| Compound | Symmetry | Case | Method | Remark | Result |
|---|---|---|---|---|---|
| AlH(CH3) adsorbed on Al-terminated NiAl(100) | - | - | rev-vdW-DF2 | this method missed its lab check | formation energy from bulk Al and gaseous CH4 -0.80 eV |
| alpha-Al2O3 | R-3c, no. 167 | yttrium-lanthanum pair (Y_{Al}–La_{Al}), charge 0, atom: O with 4 Al at 1.89 to 2.14 Å and 1 La at 2.84 Å, 2.8 Å from the defect | HSE06 ΔSCF on r2SCAN geometries | such values missed their lab check | ΔBE(O 1s) vs. defect-free bulk 0.09 eV |
| monoclinic HfO2 | P2_1/c, no. 14 | tungsten-aluminum pair (W_{Hf}–Al_{Hf}), charge 0, spin 1/2, about C1 symmetry, nucleus: Al with 6 O at 1.85 to 2.18 Å, part of the defect, 3.8 Å from the atom with the most spin | HSE | the isotropic part lacks core polarization | principal ²⁷Al hyperfine coupling of smallest magnitude 1.28 MHz; principal ²⁷Al hyperfine coupling of second-largest magnitude 1.34 MHz; largest-magnitude principal value of the ²⁷Al hyperfine tensor 2.72 MHz |
| the reaction SiHN(CH3)2* → SiN(CH3)2* + H* on Co/Si-terminated CoSi2(110) | - | - | harmonic transition-state theory on optB88-vdW//rev-vdW-DF2 | the same calculation in rev-vdW-DF2 missed its lab check on barriers | log10(k1/s⁻¹), forward step, T = 200 °C 10.8; log10(k1/s⁻¹), forward step, T = 300 °C 11.2; log10(k1/s⁻¹), forward step, T = 400 °C 11.5; log10(k_rev/s⁻¹) at 300 °C, per site at unit coverages 8.8 |
| SiH2CH3 adsorbed on Cl-precovered (8.9 nm⁻²) Si-terminated Mo3Si(110) | - | surface cell area 1.35 nm² | rev-vdW-DF2 | this method missed its lab check on clean surfaces; the layer rearranges into a higher form than its reference, and a lower one may exist | formation energy (gas-phase references: CH4, SiH4, H2) 0.74 eV; change in adsorption energy relative to the clean surface (positive = weaker binding) 1.81 eV |
| H-decorated O vacancy near the interface of amorphous La2O3 on amorphous HfO2 | - | 0.5 Å from interface 1 on the amorphous HfO2 side | HISS | one site in one model; shallow levels aren't counted; the passivant doesn't stay bonded at the defect; includes a wider rearrangement of the stack | most stable defect charge state with the Fermi energy at the amorphous La2O3 valence-band edge 3 e; q at EF = E_CBM of amorphous La2O3 -1 e |
| a-InGaZnO (In:Ga:Zn = 10:1:1) | - | In atom (bonded to 6 O at 2.09 to 2.35 Å), defect-free quenched configuration #7 | r²SCAN | such values missed their lab check, which had only other elements; a learned potential made the glass | QCC C_Q for In-115 234 MHz; electric-field-gradient (EFG) asymmetry η 0.71 |
| layered hexagonal (held flat) AlN with Be on 8.33% of the cation sites and Si on 8.33% of the cation sites | - | stress-free, one quasi-random Al40Be4Si4N48 cell | HSE06 on r2SCAN+rVV10 geometries | not checked against measurements | VBM position with the wurtzite VBM as zero, anion-aligned 1.05 eV; CBM relative to wurtzite CBM (aligned at the anions) 0.23 eV |
| Ir | Fm-3m | cleavage through a sheet of Rh on Ir sites in the (111) plane, 3.91 Rh per nm² or 1 per 4 primitive cells of the plane, neutral cell, cut between atomic planes 2.22 Å apart | r²SCAN | - | rigid decohesion energy at an opening of 0.25 Å 0.571 J/m^2; rigid decohesion energy at an opening of 0.45 Å 1.376 J/m^2; rigid decohesion energy at an opening of 0.65 Å 2.183 J/m^2; rigid decohesion energy at an opening of 0.9 Å 3.039 J/m^2; rigid decohesion energy at an opening of 1.4 Å 4.145 J/m^2; rigid decohesion energy at an opening of 2.2 Å 4.842 J/m^2 |
| decomposition of HCOOH* to CHOH* + O* over Rh(111) in the presence of coadsorbed cyclopentadienyl (Cp) at 1.3 nm⁻² | - | surface cell area 1.57 nm² | optB88-vdW//rev-vdW-DF2 | the same calculation in rev-vdW-DF2 missed its lab check on clean surfaces' barriers; the clean surface's cell may differ in width | change in transition-state energy from the clean surface, with both energies relative to the gas -0.07 eV |
| wurtzite GaN | P63mc | interstitial Na, charge +1 | HSE | - | Na–N distance to the 3 nearest N neighbors 2.12 angstrom; Na–N stretching force constant for the 3 nearest N neighbors 6.0 eV/Å²; Na–Ga distance to the 3 nearest Ga neighbors 2.27 angstrom; Na–Ga stretching force constant for the 3 nearest Ga neighbors 7.8 eV/Å²; Na–N distance (4th to 6th nearest N atoms) 2.40 angstrom; Na–N stretching force constant for the 4th to 6th nearest N atoms 1.0 eV/Å² |
| Mg and Hf co-doped wurtzite AlN (8.33% and 8.33% of cation sites, respectively) | - | uniform switching path through layered-hexagonal, (0001) film, ε_biax = +2%, one quasirandom Al40Mg4Hf4N48 cell | r2SCAN+rVV10 | - | mean anion displacement relative to the cations 1.036 angstrom; effective charge per anion over the polarization reversal path -3.04 e |